{"formula": "amorphous SiO2 surface bearing 4.1 OH groups per nm²", "case": "reaction O-[C2H6ClSi]* + HfCl4 → O-HfCl3* + [C2H6ClSi]Cl at a full inhibitor layer of dichlorodimethylsilane (bound by SiMe2Cl2 + H* → SiC2H6Cl* + HCl; 2.8 per nm²), less one molecule per cell,, 1.45 nm² supercell", "xc": "r2SCAN+rVV10", "remark": "one patch of a glass that a learned potential made; the slab has a lower form", "Si–Cl distance of the forming or breaking bond in the activated complex [angstrom]": 2.54, "Hf–O distance of the forming or breaking bond in the activated complex [angstrom]": 2.39, "Si–O distance of the forming or breaking bond in the activated complex [angstrom]": 1.81, "Hf–Cl distance of the forming or breaking bond in the activated complex [angstrom]": 2.55}
{"formula": "wurtzite GaN", "sg": "P6_3mc", "case": "Ti interstitial defect (Ti_{i}), most stable configuration on the diffusion path", "xc": "HSE06", "remark": "the supercell may bias an open shell's anisotropy; not checked against measurements", "lowest diagonal component of the elastic dipole tensor in its principal axes, for charge state +2 and a Fermi level at the valence band edge (positive if it swells the crystal) [eV]": 10.4, "middle principal elastic dipole moment at charge +2, Fermi level at VBM (sign convention: positive expands the crystal) [eV]": 21.6, "largest principal value of the elastic dipole tensor in charge state +2 with the Fermi level at the VBM (positive for lattice expansion) [eV]": 21.6}
{"formula": "cubic Y2O3", "sg": "Ia-3", "case": "interstitial B, in the lowest form on its migration path", "xc": "HSE06", "remark": "a rival form or path lies close; not checked against measurements", "lowest diagonal component of the elastic dipole tensor in its principal axes, for charge state +3 and a Fermi level at the valence band edge (positive if it swells the crystal) [eV]": 7.9, "middle principal elastic dipole moment at charge +3, Fermi level at VBM (sign convention: positive expands the crystal) [eV]": 11.9, "largest principal value of the elastic dipole tensor in charge state +3 with the Fermi level at the VBM (positive for lattice expansion) [eV]": 14.3}
{"formula": "bare Si(100), with buckled dimers (p(2×2))", "case": "N atom (bonded to 2 C and Zr, and to Si of the surface; one of 2 alike) of intact adsorbed Zr(NMe2)4, coverage 0.85 per nm²", "xc": "r2SCAN on r2SCAN+rVV10 geometries", "initial-state Bader charge of N (no core hole) [e]": -1.53, "Bader charge on core-ionised N, counting the hole's positive charge [e]": -1.35, "gain in QTAIM electron population of the adsorbate due to the core hole (exaggerates the charge transfer)": 0.23}